DFT results

crystal; case; theory; remark; Franck–Condon (vertical) transition level from charge 0 to -1, above Ev of a-Si3N4 [eV]; ionic relaxation energy in charge state -1 after a vertical transition from charge state 0 [eV]; ΔQ (0/-1) [amu^½ Å]
B on Si's site near the interface of SiO2 on Si3N4; 0.8 Å into the amorphous SiO2 from interface 2, at a site bonded to 1 N + 3 O; HSE06; "one site in one model; this method missed its lab check"; 1.44; 1.07; 1.6